Simulation summary

Task: estimate the PET-OMAD-S (machine-learned potential) result for IrPtGeSi (space group Pm) ((001) in-plane biaxial strain of +2.4%).
Answer: mean atomic volume 15.4 A^3/atom